First-principles data

Task: estimate the PBEsol ΔSCF on r2SCAN+rVV10 geometries result for an O atom (bonded to H and C, and to La of the surface; donating an H bond to O) of intact adsorbed iPrOH on bare hexagonal La2O3(0001) (coverage 0.83 per nm²) (remark: its lab check passed, but had no case like this; a little less sure, as it converged slowly).
Answer: core-level O 1s binding energy (from the vacuum level of the adsorbate-free surface, calibrated to one measured line) 536.72 eV

Task: estimate the PBEsol on HSE06 geometries result for the Ge-Hf pair (Ge_Zr–Hf_Zr) in baddeleyite (ZrO2) (charge +1, spin 1/2, about C1 symmetry, nucleus: Zr with 7 O at 2.03 to 2.22 Å, 2.22 Å from the atom with the most spin) (remark: the isotropic part lacks core polarization).
Answer: axial ⁹¹Zr hyperfine coupling b (A∥ = a + 2b) -0.55 MHz

Task: estimate the r2SCAN meta-GGA result for migration of the Ir interstitial in NbC (Fm-3m, no. 225).
Answer: Bader charge of Ir (at the transition state) -0.33 e, magnetic moment of Ir (at the transition state) 0 μB, relaxation volume (at the transition state) 25.5 Å³, shortest Ir-C distance (at the transition state) 1.93 Å and shortest Ir-Nb distance (at the transition state) 2.17 Å

Q: What does B3LYP-D4/C-PCM give for the second intermediate of Si-O bond breaking in the aqueous etching of SiO2 by H3PO4 (modeled with the Si(OH)3-OSiH3 cluster) (2 further explicit waters, etchant at 1 mol/L, associative path; at this point: adduct) (remark: a structure keeps a stray imaginary mode)?
A: The Si-O distance (bond to the leaving group) is 1.960 Å.

Q: What does RPBE give for Cu diffusion along the Σ13 (31-40)[0001] symmetric tilt grain boundary in hcp Ru (remark: the same calculation in r2SCAN missed its lab check)?
A: The migration barrier of the pair of substitutional Cu and a vacancy on Ru sites (along [0001]) is 1.52 eV, the migration barrier of the pair of substitutional Cu and a vacancy on Ru sites (along [5-720]) is 1.63 eV, the migration barrier of the Cu interstitial or interstitialcy (along [0001]) is 1.41 eV and the migration barrier of the Cu interstitial or interstitialcy (along [5-720]) is 1.80 eV.

Q: What does r2SCAN+rVV10 give for the etch reaction NiO(s) + 2 HCl(g) + pyridine(g) → NiCl2(py)(g) + H2O(g) (py = pyridine) of bulk solid phase of NiO (Fm-3m)?
A: The overall reaction energy per atom removed is -0.37 eV.

Q: What does r2SCAN with a full core hole give for an O atom (neighbours Ga at 1.91 Å (which has 4 O), Zn at 2.08 Å (5 O), In at 2.16 Å (6 O), In at 2.16 Å (5 O)) in low-density amorphous InGaZnO4 (5.24 g/cm³) (quenched structure 6, no defects, broadening of 1 eV, energy axis shifted so the ZnO peak matches experiment) (remark: not checked against measurements; a learned potential made the glass)?
A: The peak cross-section of the O K-edge absorption (1st of 4 peaks) is 0.87 Mb, the peak cross-section of the O K-edge absorption (2nd of 4 peaks) is 0.83 Mb, the peak cross-section of the O K-edge absorption (3rd of 4 peaks) is 0.84 Mb and the peak cross-section of the O K-edge absorption (4th of 4 peaks) is 0.35 Mb.

Task: estimate the harmonic transition-state theory on RPBE//rev-vdW-DF2 result for the reaction cyclo[C(CH3)CH2CH2CH2CH2]* → cyclo[C(CH3)CH2CH2CH2CH]* + H* on Si-terminated HfSi(210) (axes b < c < a).
Answer: log10 of the forward rate constant in s⁻¹ (200 °C) 9.6, log10 of the forward rate constant in s⁻¹ (300 °C) 10.3, log10 of the forward rate constant in s⁻¹ (400 °C) 10.8 and log10 of the backward rate constant in s⁻¹ (300 °C, per site at unit coverages) 7.2

Q: What does RPBE//rev-vdW-DF2 give for the reaction SiH3N(CH3)2* → SiH2N(CH3)2* + H* on Si-terminated NiSi2(111) precovered with 1.7 PF3 per nm² (1.15 nm² cell) (remark: the barrier may be too high, as the path starts above the reactants' lowest state; the saddle has no imaginary mode on a rigid slab)?
A: The energy of the transition state less that on the clean surface, both relative to the gas is -0.06 eV.

Task: estimate the ωB97M-V//ωB97X-D3(BJ) result for the gas-phase ion-pair formation e⁻ + AsH(NEtMe)2 → AsH(NEtMe)⁻ + NEtMe⁺ (rearranged) + e⁻ (remark: not checked against measurements).
Answer: thermochemical threshold energy at 0 K 6.51 eV

Q: What does r2SCAN+rVV10 give for 6-atom Cu cluster on the clean buckled-dimer Si(100)-p(2×2) surface (most stable configuration found, no reaction with the surface) (remark: this method missed its lab check; may include a change of the surface itself; an atom lies within the surface; includes the cost of raising sunken adatoms to the surface; the intact adatom is only metastable; rests on an intact structure that is metastable against reacting with the surface)?
A: The energy to detach one atom as an isolated adatom is 0.33 eV.

Q: What does r2SCAN on HSE06 geometries give for Nb at the Al position (Nb_Al) in α-Al2O3 (charge +1, spin 1/2, about C1 symmetry, nucleus: Al with 6 O at 1.84 to 1.98 Å, 3.29 Å from the atom with the most spin)?
A: The quadrupole coupling eQVzz/h of ²⁷Al is 2.23 MHz and the net spin on the atom (in its Voronoi cell) is 0.005 electrons.

Task: estimate the ωB97M-V/C-PCM//B3LYP-D4 result for F⁻ attack on an Y(OH)2(H2O)-OY(OH)2(H2O) cluster representing Y2O3 with Y–O bond rupture in aqueous medium (with 3 extra explicit water molecules and 1 M etchant, route where the new group first attaches to the metal) (remark: this method missed its lab check; includes the metal's uptake of water; the metal may hold too few waters; forms with a further bridge, which can be much lower, were left out).
Answer: Gibbs energy of the first transition state relative to the separated reactants (Y-F forms, 25 °C) -86.4 kJ/mol and Gibbs energy of the product complex relative to the separated reactants (25 °C) -115.6 kJ/mol

Q: What does HSE06 hybrid DFT give for Ir on a lattice site (Ir_C) in diamond (C) (total magnetic moment 0 μB for q = +1 and 1 μB for q = 0) (remark: such values missed their lab check)?
A: The relaxation energy (charge +1, from the geometry of charge 0) is 0.32 eV, the Huang Rhys factor (charge +1, from the geometry of charge 0) is 11, the effective phonon energy (charge +1, along the +1/0 configuration coordinate) is 30 meV, the relaxation energy (charge 0, from the geometry of charge +1) is 0.29 eV, the Huang Rhys factor (charge 0, from the geometry of charge +1) is 10 and the effective phonon energy (charge 0, along the +1/0 configuration coordinate) is 27 meV.

Q: What does HSE06 hybrid DFT give for the Mo-F pair (Mo_In–F_i) in bixbyite In2O3 (charge +1, spin 1/2, on the In site with 6 O at a mean 2.19 Å, about C1 symmetry, nucleus: In with 6 O at 2.11 to 2.27 Å, 3.39 Å from the atom with the most spin) (remark: the isotropic part lacks core polarization)?
A: The principal ¹¹⁵In hyperfine value (smallest in size) is 103 MHz, the principal ¹¹⁵In hyperfine value (middle in size) is 104 MHz and the principal ¹¹⁵In hyperfine value (largest in size) is 114 MHz.

Q: What does rev-vdW-DF2//r2SCAN+rVV10 give for the reaction H2O(g) → O(surface) + H2(g) on Ir(100) + 6.8 O/nm² (adsorbed on the bare surface) (surface area of 1.18 nm² per cell) (remark: r2SCAN+rVV10 missed its lab check)?
A: The mean reaction energy (from zero up to this coverage) is 0.30 eV.